{"compound": "Fe4AlSi3", "space_group": "P4/mmm", "method": "r2SCAN", "volume [Å³ per atom]": 10.4}
{"compound": "TiWAs2", "space_group": "P-6m2", "method": "PBEsol", "volume [Å³ per atom]": 16.0}
{"compound": "magnesium beryllium telluride (MgBe3Te4)", "space_group": "C2, no. 5", "method": "r2SCAN+rVV10", "volume [Å³ per atom]": 24.9}
{"compound": "magnesium zinc nitride (Mg2ZnN2)", "space_group": "I4/mmm, no. 139", "method": "HSEsol", "volume [Å³ per atom]": 15.7}